DFT results

When Ti_i in amorphous HfO2 (charge state +4, ground-state site in each structural model, averaged over models) is calculated with r²SCAN (remark: a learned potential made the glass), the Bader charge of Ti is 2.29 e and the net spin moment is 0.0 μB. We ran rev-vdW-DF2 on the reaction Co(CO)4* → Co(CO)3* + CO* on Co/Si-terminated CoSi(100) precovered with 5.1 CH3 per nm² (1.17 nm² cell) (remark: this method missed its lab check on clean surfaces' barriers; a pose with a barely broken bond is lower; an adsorbed state may be short-lived; it may split as it lands; the barrier may be too low, as DFT didn't follow the whole path; no saddle was found on the path) and found that its energy of the proposed path's top above the adsorbed reactant is 0.04 eV. We ran r²SCAN+rVV10 on Br-adsorbed Al(100) (θ = 6.3 Br/nm², initially adsorbate-free surface) (surface area of 1.27 nm² per cell) (remark: a rebuilt layer, which a real surface needn't reach) and found that its mean Bader charge (added Br bonded to 2 Al) is -0.82 e and its mean Br-Al bond length (added Br bonded to 2 Al) is 2.552 Å. We ran PBEsol on HSE06 geometries on a substitutional S atom paired with a substitutional Ga atom (S_Ge–Ga_Ge) in Ge (at the measured lattice, charge 0, spin 1/2, about C3v symmetry, nucleus: Ge with 4 Ge at 2.45 Å, 7.94 Å from the atom with the most spin, mean of 6 alike) (remark: the cell is far too small for this state; sensitive to the k-mesh) and found that its net spin on the atom (in its Voronoi cell) is 0.009 electrons. When a single Cu adatom at an A step (with a square microfacet) of Zr(0001) is calculated with GGA-PBEsol (remark: the same calculation in r2SCAN+rVV10 missed its lab check on metal adatoms), the adsorption energy at the step's foot, from the free atom (negative if bound) is -4.357 eV. When a surface O atom (bonded to 3 Y, and to Mo of the adsorbate; 0.1 Å above the adsorbate-free surface's top heavy atom) beside intact adsorbed MoO2Cl2 on Y2O3(111) (bixbyite, clean surface) (coverage = 0.52/nm2) is calculated with r²SCAN+rVV10 (remark: partly dissociated, with a bond stretched by over 18%; at best metastable, as a reacted form is lower), the shortest bond length O-Y is 2.51 Å, the longest bond length O-Y is 2.55 Å and the bond length O-Mo (to the adsorbate) is 1.84 Å. We ran HSE06 on interstitial oxygen close to the interface of SiO2 with the (1-100) face of 4H-SiC (0.0 Å into the 4H-SiC from interface 2, bonded to 2 Si at charge +1, bonded to 2 Si at charge -2) (remark: one site in one model; the defect moves or rebonds away from this site; this method missed its lab check) and found that its isotropic C-13 hyperfine coupling of the atom with the most spin (charge state +1) is 27.0 MHz. When the bimolecular gas-phase exchange RuHF4 + SiH4 → RuH2F3 + SiH3F is calculated with PBE0-D3(BJ)//ωB97X-D3(BJ) (remark: not checked against measurements; spin-contaminated), the activation enthalpy at 298 K (from separated reactants, doublet path) is 97.2 kJ/mol. When the reaction cyclo[C(CC)CCHCHCH]* → CCHCHCHCCC* on Al/Ru-terminated RuAl(110) is calculated with rev-vdW-DF2 (remark: this method missed its lab check), the activation barrier from the adsorbed reactant is 1.02 eV. We ran r²SCAN on Cl migration along the Σ5 (210)[001] symmetric tilt grain boundary in fcc Rh (remark: this method missed its lab check) and found that its segregation energy from its most stable site in bulk Rh (negative if bound) is -1.55 eV. We ran RPBE at r²SCAN's lattice on O on P's site next to O on P's site in zinc-blende GaP in F-43m (charge +2, C2v symmetry) and found that its mean distance from O to 3 Ga neighbours (for the other of the defect's two O, 64-site cell, one k-point) is 2.063 Å and its mean distance from O to 3 Ga neighbours (for one of the defect's two O, 64-site cell, one k-point) is 2.038 Å. When a ferroelectric Pca2_1 ZrO2(111) film sandwiched between Re(0001) electrodes under short-circuit conditions (6 cation planes thick, hcp Re strained to fit the film, abrupt single-domain model, polarization counted from cubic fluorite, planes counted from the interface that the polarization points away from) is calculated with r²SCAN+rVV10 (remark: not checked against measurements), the density of states at the Fermi level in cation plane 1 is 0.046 per eV per cation, the density of states at the Fermi level in cation plane 2 is 0.0025 per eV per cation, the density of states at the Fermi level in cation plane 3 is 0.00016 per eV per cation, the density of states at the Fermi level in cation plane 4 is 0.00033 per eV per cation, the density of states at the Fermi level in cation plane 5 is 0.0069 per eV per cation and the density of states at the Fermi level in cation plane 6 is 0.10 per eV per cation. We ran r²SCAN+rVV10 on (Mg, Nb)-codoped t-Hf0.5Zr0.5O2 (P42/nmc) with dopants on 6.25% and 12.5% of cation sites, respectively (0 GPa, Hf13Zr13Nb4Mg2O64 quasirandom supercell, single configuration) (remark: this method missed its lab check; the tetragonal cell is distorted, and is tetragonal only on average) and found that its mean static permittivity (at fixed strain) is 44.4, its lowest principal static permittivity (at fixed strain) is 19.1, its middle principal static permittivity (at fixed strain) is 49.8 and its highest principal static permittivity (at fixed strain) is 64.3. When the band of the antisymmetric Al-O stretch of O bonded to three Al and Hf (mixed with the symmetric Hf-O stretch of O bonded to three Al and Hf; Al-O stretch of O bonded to three Al and Hf; one mode per cell) at the reacting site after the step HfCl4 → HfCl3* + Cl* on bare (0001) surface of α-Al2O3 (in-plane cell area of 1.4 nm²) is calculated with r²SCAN+rVV10 (remark: such values missed their lab check in r2SCAN+rVV10; other bonds also changed, which the equation doesn't show; the product may have lower forms), the harmonic wavenumber is 799 cm-1. When a Ta atom (bonded to 1 O at 2.08 Å, 5 N at 2.23 to 2.39 Å and 1 Ta at 2.75 Å; 2.9 Å from the defect's centre; in the electrode's outer plane) at H on O's site (1.9 Å into the amorphous HfO2 from the electrode's outer plane) in a stack of TaN(001)/a-HfO2/TaN(001) (+4.8 O/nm²) is calculated with LAK ΔSCF on r²SCAN geometries (remark: atoms' shifts narrowly missed their lab check; one small model of the interface; the stack has a lower, rebuilt form; includes a wider rearrangement of the stack; atoms move off their sites), the difference of the Ta 4f binding energy from that of gaseous TaF5 (the solid's counted from the Fermi level, and the gas's from the vacuum level) is -11.89 eV and the core-level Ta 4f binding-energy shift (relative to the mean line inside the electrode without the defect) is -0.11 eV. When a La-for-Bi substitution (La_Bi) in α-Bi2Te3 is calculated with DD-RSH-CAM, the distance from the La atom to its nearest neighbour, Te (charge 0) is 3.20 Å and the displacement of the La atom from the lattice site (charge 0) is 0.08 Å.